Simulation summary

1. amorphous InGaZnO4 (cooled at 3 K/ps), O atom (bonded to 3 In and 1 Ga; 3.09 Å from the defect) at an O vacancy (charge +2; the missing O was bonded to 1 In and 2 Ga; nearest metals Ga at 2.4 Å, Zn at 2.7 Å, Ga at 2.7 Å, In at 2.8 Å and Zn at 2.8 Å): DFT (r2SCAN) (remark: not checked against measurements; a learned potential made the glass; without the cell's charged background, about 0.2 eV higher per unit of positive charge; with the core hole its sign may differ) initial-state oxygen 1s core-electron binding energy minus its mean value in the film without defects 0.87 eV, O 1s binding energy shift in the initial-state approximation, relative to the same atom without the defect 0.00 eV
2. amorphous In-Ga-Zn-O (In:Ga:Zn = 2:3:1), O atom (bonded to 2 In and 1 Ga; 3.77 Å from the defect) at an O vacancy (charge +2; the missing O was bonded to 2 In, 1 Ga and 1 Zn; nearest metals Ga at 1.7 Å, Zn at 2.1 Å, In at 2.4 Å, In at 2.5 Å and In at 3.5 Å): DFT (r2SCAN) (remark: not checked against measurements; a learned potential made the glass; includes a lasting rearrangement of the glass; without the cell's charged background, about 0.2 eV higher per unit of positive charge; with the core hole its sign may differ) initial-state oxygen 1s core-electron binding energy minus its mean value in the film without defects 0.20 eV, O 1s binding energy shift in the initial-state approximation, relative to the same atom without the defect 0.17 eV
3. amorphous In-Ga oxide (In:Ga = 1:5), O atom (bonded to 1 In and 2 Ga; 3.16 Å from the defect) at an O vacancy (charge 0; the missing O was bonded to 2 In and 2 Ga; nearest metals In at 2.0 Å, In at 2.0 Å, Ga at 2.1 Å, Ga at 2.5 Å and Ga at 3.1 Å): DFT (r2SCAN) (remark: not checked against measurements; a learned potential made the glass; with the core hole its sign may differ) initial-state oxygen 1s core-electron binding energy minus its mean value in the film without defects -0.10 eV, O 1s binding energy shift in the initial-state approximation, relative to the same atom without the defect 0.20 eV
4. amorphous In-Ga-Zn-O (In:Ga:Zn = 1:3:6), interstitial H (charge +1): DFT (r2SCAN) (remark: not checked against measurements; a learned potential made the glass; without the cell's charged background, about 0.2 eV higher per unit of positive charge; with the core hole its sign may differ; some sites aren't minima in HSE06; some sites include a lasting rearrangement of the glass) initial-state O 1s core-level shift (CLS) in binding energy versus the same atoms in the pristine host, averaged first over non-OH O within a 4 Å radius of the defect and then over 15 defect sites 0.09 eV, initial-state O 1s core-electron binding energy shift (ΔCEBE) from the same atoms in the defect-free host, averaged over non-hydroxyl O within 4 Å of the defect, minimum of 15 sites sampled -0.13 eV, initial-state chemical shift of the O 1s binding energy (average for O up to 4 Å from the defect, OH groups excluded, relative to their own defect-free values, upper end of the range over 15 sites) 0.18 eV
5. amorphous In-Ga-Zn oxide (In:Ga:Zn = 1:3:2), O atom (bonded to 2 Ga and 1 Zn; to 3 Ga and 1 Zn without the defect; 3.15 Å from the defect) at an O vacancy (charge 0; the missing O was bonded to 2 In, 1 Ga and 1 Zn; nearest metals In at 1.8 Å, In at 1.9 Å, Ga at 2.2 Å, Zn at 2.5 Å and Ga at 3.6 Å): DFT (r2SCAN) (remark: not checked against measurements; a learned potential made the glass; with the core hole its sign may differ) initial-state oxygen 1s core-electron binding energy minus its mean value in the film without defects 0.08 eV, O 1s binding energy shift in the initial-state approximation, relative to the same atom without the defect -0.04 eV
6. amorphous In-Ga-Zn-O (In:Ga:Zn = 2:1:2), O atom (bonded to 1 In and 3 Zn; 3.20 Å from the defect) at interstitial H (charge +1; as a hydroxyl; nearest metals Ga at 2.4 Å, In at 2.4 Å, In at 2.7 Å, Zn at 2.8 Å and Zn at 3.0 Å): DFT (r2SCAN) (remark: not checked against measurements; a learned potential made the glass; without the cell's charged background, about 0.2 eV higher per unit of positive charge; with the core hole its sign may differ) initial-state oxygen 1s core-electron binding energy minus its mean value in the film without defects 0.33 eV, O 1s binding energy shift in the initial-state approximation, relative to the same atom without the defect 0.41 eV
7. amorphous In-Ga-Zn-O (In:Ga:Zn = 4:1:1), O atom (bonded to 3 In and 1 Zn; 2.82 Å from the defect) at an O vacancy holding one H (charge -1; as H on metal; the missing O was bonded to 3 In and 1 Ga; nearest metals In at 2.2 Å, In at 2.2 Å, Ga at 2.6 Å, In at 2.9 Å and In at 3.0 Å): DFT (r2SCAN) (remark: not checked against measurements; a learned potential made the glass; metals trap two of the electrons, and in HSE06 such forms are almost never as stable as charge +1; includes a lasting rearrangement of the glass; without the cell's charged background, about 0.2 eV higher per unit of positive charge; with the core hole its sign may differ) initial-state oxygen 1s core-electron binding energy minus its mean value in the film without defects 0.38 eV, O 1s binding energy shift in the initial-state approximation, relative to the same atom without the defect -0.04 eV
8. non-crystalline Ga2O3, O atom (bonded to 3 Ga; 2.83 Å from the defect) (the higher in shift of 2 such) at an O vacancy holding one H (charge +1; as H on metal; the missing O was bonded to 3 Ga; nearest metals Ga at 1.8 Å, Ga at 2.0 Å, Ga at 2.9 Å, Ga at 3.0 Å and Ga at 3.4 Å): DFT (r2SCAN) (remark: not checked against measurements; a learned potential made the glass; without the cell's charged background, about 0.2 eV higher per unit of positive charge; with the core hole its sign may differ) initial-state oxygen 1s core-electron binding energy minus its mean value in the film without defects -0.08 eV, O 1s binding energy shift in the initial-state approximation, relative to the same atom without the defect 0.10 eV
9. amorphous In-Zn mixed oxide with a molar In-to-Zn ratio of 1:1, O atom (bonded to 3 In and 1 Zn; to 2 In and 2 Zn without the defect; 2.70 Å from the defect) at interstitial H (charge -1; as H on metal; nearest metals Zn at 1.6 Å, Zn at 1.8 Å, In at 2.6 Å, In at 2.8 Å and Zn at 3.2 Å): DFT (r2SCAN) (remark: not checked against measurements; a learned potential made the glass; usually not the lowest form at this charge; includes a lasting rearrangement of the glass; without the cell's charged background, about 0.2 eV higher per unit of positive charge; with the core hole its sign may differ) initial-state oxygen 1s core-electron binding energy minus its mean value in the film without defects 0.11 eV, O 1s binding energy shift in the initial-state approximation, relative to the same atom without the defect -0.03 eV
10. non-crystalline In2O3, O atom (bonded to 3 In; 2.73 Å from the defect) at interstitial H (charge -1; as H on metal; nearest metals In at 1.9 Å, In at 2.0 Å, In at 2.9 Å, In at 3.1 Å and In at 3.1 Å): DFT (r2SCAN) (remark: not checked against measurements; a learned potential made the glass; usually not the lowest form at this charge; without the cell's charged background, about 0.2 eV higher per unit of positive charge; with the core hole its sign may differ) initial-state oxygen 1s core-electron binding energy minus its mean value in the film without defects -0.46 eV, O 1s binding energy shift in the initial-state approximation, relative to the same atom without the defect -0.01 eV
11. amorphous In-Ga-Zn-O (In:Ga:Zn = 5:1:3), O atom (bonded to 3 In; 3.18 Å from the defect) at an O vacancy holding two H (charge +2; as one H on metal and a hydroxyl; the missing O was bonded to 3 In and 1 Zn; nearest metals In at 2.0 Å, In at 2.5 Å, In at 2.6 Å, Zn at 2.6 Å and In at 3.6 Å): DFT (r2SCAN) (remark: not checked against measurements; a learned potential made the glass; without the cell's charged background, about 0.2 eV higher per unit of positive charge; with the core hole its sign may differ) initial-state oxygen 1s core-electron binding energy minus its mean value in the film without defects -0.01 eV, O 1s binding energy shift in the initial-state approximation, relative to the same atom without the defect 0.15 eV
12. amorphous In-Ga mixed oxide with a molar In-to-Ga ratio of 1:1, O atom (bonded to 2 In and 1 Ga; 3.09 Å from the defect) at an O vacancy holding one H (charge -1; as H on metal; the missing O was bonded to 2 In and 1 Ga; nearest metals Ga at 1.7 Å, In at 2.3 Å, In at 2.4 Å, Ga at 3.1 Å and In at 3.2 Å): DFT (r2SCAN) (remark: not checked against measurements; a learned potential made the glass; metals trap two of the electrons, and in HSE06 such forms are almost never as stable as charge +1; without the cell's charged background, about 0.2 eV higher per unit of positive charge; with the core hole its sign may differ) initial-state oxygen 1s core-electron binding energy minus its mean value in the film without defects -0.59 eV, O 1s binding energy shift in the initial-state approximation, relative to the same atom without the defect -0.35 eV